Calculated properties

* third TS of aqueous Si–N bond scission by HF in Si(NH2)2F-NHSiH3 (a molecular model of silicon nitride), 3 further explicit waters, etchant at 1 mol/L, associative path; at this point: 3 H transfers: B3LYP-D4/C-PCM Si-N distance (bond to the leaving group) 1.773 Å, magnitude of the imaginary frequency 1014 cm-1
* first intermediate in the aqueous cleavage of the Si-N bond of Si(NH2)2F-NHSiH3 (a cluster model of silicon nitride) by water, 2 further explicit waters, in pure water, associative path; at this point: adduct: B3LYP-D4/C-PCM Si-N distance (bond to the leaving group) 1.735 Å, Si-O distance (new bond) 2.061 Å, angle between the new bond and the bond to the leaving group 88 degrees
* the first transition state in the aqueous cleavage of the Si-N bond of Si(NH2)3-NHSiH3 (a cluster model of silicon nitride) by NH2O⁻, 3 further explicit waters, etchant at 1 mol/L, associative path; at this point: Si-O forms: B3LYP-D4/C-PCM Si-N distance (bond to the leaving group) 1.740 Å, magnitude of the imaginary frequency 72 cm-1, Si-O distance (forming bond) 2.599 Å, angle between the forming bond and the bond to the leaving group 76 degrees
* fourth transition state in the aqueous cleavage of the Si-N bond of SiF3-N(SiH3)2 (a cluster model of silicon nitride) by HF2⁻, 3 further explicit waters, etchant at 1 mol/L, associative path; at this point: Si-N breaks: B3LYP-D4/C-PCM Si-N distance (bond to the leaving group) 3.395 Å, magnitude of the imaginary frequency 37 cm-1
* first intermediate in the aqueous cleavage of the Si-N bond of Si(NH2)3-NHSiH3 (a cluster model of silicon nitride) by water (helped by F⁻), 3 further explicit waters, etchant at 1 mol/L, associative path; at this point: adduct: B3LYP-D4/C-PCM Si-N distance (bond to the leaving group) 1.745 Å, Si-O distance (new bond) 1.729 Å, angle between the new bond and the bond to the leaving group 92 degrees
* the third intermediate in the aqueous cleavage of the Si-N bond of Si(OH)3-NHSiH3 (a cluster model of silicon nitride) by NH3, 3 further explicit waters, etchant at 1 mol/L, associative path; at this point: adduct: B3LYP-D4/C-PCM Si-N distance (bond to the leaving group) 2.032 Å
* first transition state in the aqueous cleavage of the Si-N bond of Si(NH2)3-NHSi(NH2)3 (a cluster model of silicon nitride) by acid hydrolysis with H3O⁺, 3 further explicit waters, etchant at 1 mol/L, associative path; at this point: Si-O forms: B3LYP-D4/C-PCM Si-N distance (bond to the leaving group) 1.704 Å, magnitude of the imaginary frequency 130 cm-1, Si-O distance (forming bond) 2.331 Å, angle between the forming bond and the bond to the leaving group 86 degrees
* gaseous Si(NMe2)3(OH), name: tris(dimethylamino)(hydroxy)silane: ωB97X-D3(BJ) Si-N distance (center to ligand) 1.713 Å, Si-O distance 1.659 Å, smallest N-Si-N angle 106 degrees, largest N-Si-N angle 114 degrees, smallest N-Si-O angle 103 degrees, largest N-Si-O angle 114 degrees
* Si(NH2)F2-NHSiH3 in water, before any attack on the bond shown by the dash: B3LYP-D4/C-PCM Si-N distance (bond to the leaving group) 1.686 Å
* initial intermediate in the rupture of the Si-N bond of Si(NH2)2F-NHSiH3, a molecular model of silicon nitride, by the HF2⁻ anion in water, 3 further explicit waters, etchant at 1 mol/L, associative path; at this point: adduct: B3LYP-D4/C-PCM Si-N distance (bond to the leaving group) 1.724 Å
* the gas-phase protolysis SiHCl3 + (CH3)2NNH2 → SiCl3NHN(CH3)2 + H2: ωB97X-D3(BJ) Si-N distance (new bond in the first product) 1.68 Å, Si-N Mayer bond order (new bond in the first product) 1.29, Hirshfeld charge on the Si in the first product 0.37 e, H-H distance (new bond in the second product) 0.76 Å, H-H Mayer bond order (new bond in the second product) 1.00
* the second transition state in the aqueous cleavage of the Si-N bond of Si(OH)3-NH2 (a cluster model of silicon nitride) by water (helped by H2PO4⁻), 3 further explicit waters, etchant at 1 mol/L, associative path; at this point: Si-N breaks: B3LYP-D4/C-PCM Si-N distance (bond to the leaving group) 2.447 Å, magnitude of the imaginary frequency 187 cm-1
* INT2 for aqueous H2SO4-assisted Si–N hydrolysis of the Si3N4 model cluster Si(NH2)3-NH2, 3 further explicit waters, etchant at 1 mol/L, its parts already together, associative path; at this point: adduct: B3LYP-D4/C-PCM Si-N distance (bond to the leaving group) 1.957 Å, Si-O distance (new bond) 1.659 Å, angle between the new bond and the bond to the leaving group 88 degrees
* first activated complex in the rupture of the Si–N linkage of Si(NH2)3-N(CH3)2 (cluster representing SiCN) by H2O with the participation of H3PO4 in the aqueous phase, 3 further explicit waters, etchant at 1 mol/L, associative path; at this point: Si-O forms and H transfer: B3LYP-D4/C-PCM Si-N distance (bond to the leaving group) 1.914 Å, magnitude of the imaginary frequency 125 cm-1, Si-O distance (forming bond) 2.395 Å, angle between the forming bond and the bond to the leaving group 172 degrees
* intermediate in the aqueous cleavage of the Si-N bond of Si(OH)3-NHSiH3 (a cluster model of silicon nitride) by H3PO4, 3 further explicit waters, etchant at 1 mol/L, associative path; at this point: adduct: B3LYP-D4/C-PCM Si-N distance (bond to the leaving group) 1.979 Å
* third intermediate in the aqueous cleavage of the Si-N bond of Si(NH2)3-N(SiH3)2 (a cluster model of silicon nitride) by water (helped by NH4⁺), 3 further explicit waters, etchant at 1 mol/L, associative path; at this point: adduct: B3LYP-D4/C-PCM Si-N distance (bond to the leaving group) 1.815 Å
* the first transition state in the aqueous cleavage of the Si-N bond of Si(OSiH3)3-NHSiH3 (a cluster model of silicon oxynitride) by water, 3 further explicit waters, in pure water, associative path; at this point: Si-O forms: B3LYP-D4/C-PCM Si-N distance (bond to the leaving group) 1.724 Å, magnitude of the imaginary frequency 84 cm-1, Si-O distance (forming bond) 2.246 Å, angle between the forming bond and the bond to the leaving group 84 degrees
* second transition state in the aqueous cleavage of the Si-N bond of SiF3-NHSiH3 (a cluster model of silicon nitride) by H3PO4 with H3O⁺, 3 further explicit waters, etchant at 1 mol/L, its parts already together, associative path; at this point: H transfer: B3LYP-D4/C-PCM Si-N distance (bond to the leaving group) 1.777 Å, magnitude of the imaginary frequency 830 cm-1
* second transition state in the aqueous cleavage of the Si-N bond of SiH(OH)2-NHSiH3 (a cluster model of silicon nitride) by F⁻, 3 further explicit waters, etchant at 1 mol/L, associative path; at this point: H transfer: B3LYP-D4/C-PCM Si-N distance (bond to the leaving group) 1.941 Å, magnitude of the imaginary frequency 1057 cm-1
* initial intermediate in the rupture of the Si-N bond of Si(NHSiH3)(NH2)2-NHSiH3, a molecular model of silicon nitride, by the HF2⁻ anion in water, 3 further explicit waters, etchant at 1 mol/L, associative path; at this point: adduct: B3LYP-D4/C-PCM Si-N distance (bond to the leaving group) 1.755 Å, Si-F distance (new bond) 1.742 Å, angle between the new bond and the bond to the leaving group 91 degrees
* second intermediate (INT2) in Si-N bond cleavage by HF2⁻(aq) in silicon nitride represented by the cluster Si(OH)F2-NHSiH3, 3 further explicit waters, etchant at 1 mol/L, associative path; at this point: adduct: B3LYP-D4/C-PCM Si-N distance (bond to the leaving group) 1.961 Å
* second intermediate in the aqueous cleavage of the Si-N bond of Si(OH)3-NH2 (a cluster model of silicon nitride) by NH2OH (by its O), 3 further explicit waters, etchant at 1 mol/L, associative path; at this point: adduct: B3LYP-D4/C-PCM Si-N distance (bond to the leaving group) 1.969 Å
* second TS of HF-promoted hydrolytic Si–N bond scission in aqueous Si(NH2)3-NHSiH3 (a molecular model of silicon nitride), 3 further explicit waters, etchant at 1 mol/L, associative path; at this point: 2 H transfers: B3LYP-D4/C-PCM Si-N distance (bond to the leaving group) 1.743 Å, magnitude of the imaginary frequency 678 cm-1
* gaseous Si(NCO)3⁺, singlet, cation of: tris(isocyanato)silicon: ωB97X-D3(BJ) Si-N distance (center to ligand) 1.622 Å, N-Si-N angle 120 degrees
* the third transition state in the aqueous cleavage of the Si-N bond of Si(NH2)3-NH2 (a cluster model of silicon nitride) by HF with H3PO4, 3 further explicit waters, etchant at 1 mol/L, its parts already together, associative path; at this point: Si-O forms and H transfer: B3LYP-D4/C-PCM Si-N distance (bond to the leaving group) 1.889 Å, magnitude of the imaginary frequency 102 cm-1, Si-O distance (forming bond) 2.883 Å, angle between the forming bond and the bond to the leaving group 81 degrees
* the third transition state in the aqueous cleavage of the Si-N bond of Si(NH2)F2-NHSiH3 (a cluster model of silicon nitride) by acid hydrolysis with H3O⁺, 3 further explicit waters, etchant at 1 mol/L, associative path; at this point: 2 H transfers: B3LYP-D4/C-PCM Si-N distance (bond to the leaving group) 1.788 Å, magnitude of the imaginary frequency 934 cm-1
* first intermediate in the aqueous cleavage of the Si-N bond of Si(SiH3)2(NH2)-NHSiH3 (a cluster model of silicon-rich nitride) by acid hydrolysis with H3O⁺, 3 further explicit waters, etchant at 1 mol/L, associative path; at this point: adduct: B3LYP-D4/C-PCM Si-N distance (bond to the leaving group) 1.760 Å, Si-O distance (new bond) 1.781 Å, angle between the new bond and the bond to the leaving group 91 degrees
* first transition state in the aqueous cleavage of the Si-N bond of SiF3-NHSiH3 (a cluster model of silicon nitride) by F⁻, 1 further explicit water, etchant at 1 mol/L, associative path; at this point: Si-F forms: B3LYP-D4/C-PCM Si-N distance (bond to the leaving group) 1.661 Å, magnitude of the imaginary frequency 78 cm-1, Si-F distance (forming bond) 2.857 Å, angle between the forming bond and the bond to the leaving group 66 degrees
* first transition state in the aqueous cleavage of the Si-N bond of Si(OH)3-NH2 (a cluster model of silicon nitride) by HF2⁻ with NH4⁺, 3 further explicit waters, etchant at 1 mol/L, its parts already together, associative path; at this point: Si-F forms: B3LYP-D4/C-PCM Si-N distance (bond to the leaving group) 1.859 Å, magnitude of the imaginary frequency 164 cm-1, Si-F distance (forming bond) 2.375 Å, angle between the forming bond and the bond to the leaving group 171 degrees
* intermediate in the aqueous cleavage of the Si-N bond of Si(OH)3-NH2 (a cluster model of silicon nitride) by H3PO4, 2 further explicit waters, etchant at 1 mol/L, associative path; at this point: adduct: B3LYP-D4/C-PCM Si-N distance (bond to the leaving group) 1.953 Å
* seventh transition state in the aqueous cleavage of the Si-N bond of Si(NH2)3-N(SiH3)2 (a cluster model of silicon nitride) by water (helped by HF), 3 further explicit waters, etchant at 1 mol/L, associative path; at this point: Si-N breaks: B3LYP-D4/C-PCM Si-N distance (bond to the leaving group) 2.492 Å, magnitude of the imaginary frequency 100 cm-1
* third TS of aqueous Si–N bond scission by HCl in Si(NH2)2(OH)-NHSiH3 (a molecular model of silicon nitride), 3 further explicit waters, etchant at 1 mol/L, its parts already together, associative path; at this point: Si-Cl forms: B3LYP-D4/C-PCM Si-N distance (bond to the leaving group) 2.033 Å, magnitude of the imaginary frequency 72 cm-1, Si-Cl distance (forming bond) 2.770 Å, angle between the forming bond and the bond to the leaving group 81 degrees